{"formula": "TeAsCl", "sg": "P3m1", "case": "sheet, 3 layers", "xc": "DFT (LDA)", "remark": "doubtful", "WF [eV]": 3.5}
{"formula": "BaRh2Zn2", "sg": "I4/mmm", "case": "(100) surface, 6.7 Å film", "xc": "HISS", "WF [eV]": 3.4}
{"formula": "In3Se4", "case": "lead replacing indium (6-fold site) in a sheet, site fraction 1/12", "xc": "DFT-r2SCAN", "WF [eV]": 5.1}
{"formula": "(010)-oriented Ti2ScN2 surface", "sg": "No. 71", "case": "4.1 Å slab", "xc": "MS1", "WF [eV]": 2.7}
{"formula": "(100)-oriented SnZr2 surface", "sg": "No. 62", "case": "11.8 Å slab", "xc": "DFT-PBEsol", "WF [eV]": 3.7}
{"formula": "(100)-oriented Sn6Cu4AuCo surface", "sg": "No. 12", "case": "12.5 Å slab", "xc": "SG4", "WF [eV]": 4.4}
{"formula": "(100)-oriented FeZr2Si2 surface", "sg": "No. 127", "case": "12.3 Å slab", "xc": "optB88-vdW", "WF [eV]": 3.6}
{"formula": "(10-10)-oriented Al3CoNb2 surface", "sg": "No. 194", "case": "13.3 Å slab", "xc": "DFT-PBEsol", "WF [eV]": 4.0}
{"formula": "Ta2Ni2GeSi", "sg": "Pmc21", "case": "(010) surface, 14.1 Å film", "xc": "DFT-PBEsol", "WF [eV]": 4.3}
{"formula": "(100)-oriented GaAg2SrS4 surface", "sg": "No. 121", "case": "16.8 Å slab", "xc": "HISS", "WF [eV]": 6.8}
{"formula": "Zr2AlC", "sg": "R-3m", "case": "(11-20) surface, 4.9 Å film", "xc": "DFT-HSE06", "WF [eV]": 3.5}
{"formula": "Y6AsSe5", "sg": "C2/m", "case": "(010) surface, 18.1 Å film", "xc": "GAM", "WF [eV]": 2.9}
{"formula": "SnAg4Se5", "case": "(001) slab, t ≈ 8 Å, outermost Sn atoms replaced with Pb", "xc": "DFT-PBEsol", "WF [eV]": 4.7}
{"formula": "Ir8Al", "sg": "I4/mmm", "case": "(001) surface, 3.8 Å film", "xc": "DFT-r2SCAN", "WF [eV]": 5.5}
{"formula": "YNi2CuGa4", "sg": "R-3m", "case": "(11-20) surface, 10.1 Å film", "xc": "HSEsol", "WF [eV]": 4.3}
{"formula": "(001)-oriented Ni2Nb surface", "sg": "No. 139", "case": "7.8 Å slab", "xc": "DFT-r2SCAN", "WF [eV]": 5.1}
{"formula": "PdGdSb", "case": "(10-10) slab, ~8 Å thick", "xc": "LDA+U", "WF [eV]": 4.7}
{"formula": "(11-20)-oriented Ni2HfAs2 surface", "sg": "No. 164", "case": "3.9 Å slab", "xc": "DFT (LDA)", "WF [eV]": 4.9}
{"formula": "(110)-oriented InPdPtY surface", "sg": "No. 216", "case": "9.5 Å slab", "xc": "TM", "WF [eV]": 3.6}
{"formula": "YCuPb", "sg": "P63mc", "case": "(10-10) surface, 11.8 Å film", "xc": "HSE03", "WF [eV]": 4.4}
{"formula": "CaPtGa2", "sg": "Cmcm", "case": "(010) surface, 15.1 Å film", "xc": "WC", "WF [eV]": 2.3}
{"formula": "BaIrGaO6", "sg": "P312", "case": "(11-20) surface, 7.8 Å film", "xc": "DFT-PBEsol", "WF [eV]": 5.7}
{"formula": "(001)-oriented Pt2Ta surface", "sg": "No. 62", "case": "17.0 Å slab", "xc": "HISS", "WF [eV]": 4.1}
{"formula": "(100)-oriented InZn3Ca4 surface", "sg": "No. 139", "case": "10.4 Å slab", "xc": "DFT-HSE06", "WF [eV]": 3.2}
{"formula": "(10-11)-oriented Cu4BaP2 surface", "sg": "No. 166", "case": "6.9 Å slab", "xc": "SG4", "remark": "doubtful: the cells may differ in a second way, such as a distortion that only some of them made, so their differences needn't come from the stated change", "WF [eV]": 1.4}
{"formula": "(100)-oriented RhIrLaAs2 surface", "sg": "No. 129", "case": "4.3 Å slab", "xc": "rev-vdW-DF2", "WF [eV]": 3.8}
{"formula": "InPtMg", "case": "(100) slab, ~14 Å thick", "xc": "DFT-r2SCAN", "WF [eV]": 3.9}
{"formula": "(001)-oriented Zn2Ta3N surface", "sg": "No. 213", "case": "6.9 Å slab", "xc": "DFT-PBEsol", "WF [eV]": 4.1}
{"formula": "(001)-oriented SnPb2S3 surface", "sg": "No. 71", "case": "18.6 Å slab", "xc": "DFT-PBEsol", "remark": "doubtful", "WF [eV]": 3.9}
{"formula": "VPt", "sg": "P4/mmm", "case": "(101) surface, 6.6 Å film", "xc": "DFT-PBEsol", "WF [eV]": 5.1}
{"formula": "(100)-oriented CuTaTi surface", "sg": "No. 129", "case": "4.8 Å slab", "xc": "DFT-HSE06", "WF [eV]": 3.6}
{"formula": "(001)-oriented Cd2Hg surface", "sg": "No. 139", "case": "17.3 Å slab", "xc": "DFT-HSE06", "WF [eV]": 3.6}